Calculated properties

AlPdHf₄ (I422, No. 97) was studied in r2SCAN, where its ħω_p equals 2.49 eV, its root-mean-square Fermi velocity equals 2.13 ×10⁵ m/s, its ρ0λ product equals 19.4 ×10⁻¹⁶ Ω m², its min. plasma freq. equals 2.00 eV, its maximum Drude plasma frequency equals 3.25 eV and its resistivity × MFP along the best axis equals 12.6 ×10⁻¹⁶ Ω m².
Within r2SCAN, Rh₂YbSi₂ (I4/mmm, No. 139) is found to have a density of states at the Fermi energy of 0.69 per eV per atom.